RPBE on r2SCAN geometries gives dissolved Co in Ir [Fm-3m] (remark: the same calculation in r2SCAN missed its lab check on differences between solutes) an equilibrium activation energy of diffusion by vacancies, from its most stable site of 3.72 eV.
optB86b-vdW on r2SCAN geometries predicts that Mo in solid solution in hexagonal Ti [P63/mmc, #194] (remark: the same calculation in r2SCAN missed its lab check on differences between solutes; this route is in doubt) has an equilibrium activation energy of diffusion by vacancies, from its most stable site of 2.40 eV.
RPBE on r2SCAN geometries predicts that Ag in solid solution in hexagonal Re [P63/mmc, #194] (remark: the same calculation in r2SCAN missed its lab check on differences between solutes) has an equilibrium activation energy of diffusion by vacancies, from its most stable site of 4.58 eV.
optB86b-vdW on r2SCAN geometries gives W in solid solution in cubic Cu [Fm-3m, #225] (remark: the same calculation in r2SCAN missed its lab check on differences between solutes) an equilibrium activation energy of diffusion by vacancies, from its most stable site of 2.18 eV.
optB86b-vdW on r2SCAN geometries predicts that W in solid solution in hexagonal Ru [P63/mmc, #194] (remark: the same calculation in r2SCAN missed its lab check on differences between solutes) has an equilibrium activation energy of diffusion by vacancies, from its most stable site of 5.20 eV.
RPBE on r2SCAN geometries predicts that Ru in solid solution in cubic W [Pm-3n, #223] (remark: the same calculation in r2SCAN missed its lab check on differences between solutes) has an equilibrium activation energy of diffusion by vacancies, from its most stable site of 6.28 eV.
RPBE on r2SCAN geometries predicts that dissolved Ti in Rh [Fm-3m] (remark: the same calculation in r2SCAN missed its lab check on differences between solutes) has an equilibrium activation energy of diffusion by vacancies, from its most stable site of 3.46 eV.
r2SCAN gives Si in solid solution in cubic Mo [Im-3m, #229] (remark: this method missed its lab check on differences between solutes) an equilibrium activation energy of diffusion by vacancies, from its most stable site of 4.32 eV.
PBEsol on r2SCAN geometries predicts that Mo in solid solution in hexagonal Os [P63/mmc, #194] (remark: the same calculation in r2SCAN missed its lab check on differences between solutes) has an equilibrium activation energy of diffusion by vacancies, from its most stable site of 6.73 eV.
r2SCAN gives Ti in solid solution in cubic Nb [Im-3m, #229] (remark: this method missed its lab check on differences between solutes) an equilibrium activation energy of diffusion by vacancies, from its most stable site of 3.23 eV.